Task: estimate the rev-vdW-DF2 result for the reaction HI* → H* + I* on Ir(111) precovered with 1.9 (MeCp) per nm² (1.61 nm² surface supercell) (remark: this method missed its lab check on clean surfaces' barriers; the saddle is mainly another motion than the bond's breaking).
Answer: intrinsic activation energy of the surface step, from the adsorbed reactant 0.21 eV and activation barrier for the back reaction starting from separately adsorbed products 1.96 eV